Calculations on Y2Cr3O12 (yttrium chromate(VI)) [Fddd] with r2SCAN yield a mean Bader charge (Y) of 2.33 e, a mean Bader charge (Cr) of 2.20 e and a mean Bader charge (O) of -0.94 e.
With r2SCAN, we obtain for Ti3Zn2In [P4/mmm] a mean Bader charge (Ti) of 0.98 e, a mean Bader charge (Zn) of -1.07 e and a mean Bader charge (In) of -0.82 e.